We ran DFT (LDA) on wurtzite GaN with 8.33% Y on the cation sublattice ((0001) film, biaxial strain ε = +3%, one Ga$_{44}$Y$_4$N$_{48}$ quasirandom cell, lowest-lying unconstrained +P to −P path found, 48 f.u.) (remark: not checked against measurements) and found that its switching barrier E$_b$ is 86.9 meV per formula unit.
We ran HSE06 on r²SCAN+rVV10 geometries on Ce-doped polar orthorhombic HfO$_2$ (Pca2₁) with Ce on 6.25% of cation sites (biaxially strained (+3%) (111) film, single Hf$_{30}$Ce$_2$O$_{64}$ SQS, coherent polarization reversal by exchange of the polar and nonpolar spacer layers) (remark: not checked against measurements; may be too low, as this method's own top may lie elsewhere) and found that its switching barrier E$_b$ is 8.9 meV per formula unit.
When wurtzite GaN with Sc on 33.3% of the cation sites, with the dopants filling adjacent basal planes in turn (stress-free, Ga32Sc16N48 cell, lowest unconstrained path found for polarization reversal in 48 formula units) is calculated with DFT (r2SCAN) (remark: not checked against measurements), the switching barrier E$_b$ is 73.7 meV per formula unit.
When Mn-substituted polar orthorhombic ZrO$_2$ with Mn on 9.38% of cation sites and 4.69% of the O sites vacant to compensate it (0 GPa, one Zr$_{29}$Mn$_3$O$_{61}$ quasirandom supercell, spatially uniform +P to −P switching, cross-plane oxygen motion through Pbcm) is calculated with DFT (r2SCAN) (remark: not checked against measurements; a more distorted form of the stress-free polar phase is lower), the switching barrier E$_b$ is 151.4 meV per formula unit, the reaction energy of polarization switching, E$_{final}$ − E$_{initial}$, without dopant rearrangement is 28.5 meV per formula unit and the switched charge density along c divided by two (P$_s$) is 72.2 μC/cm².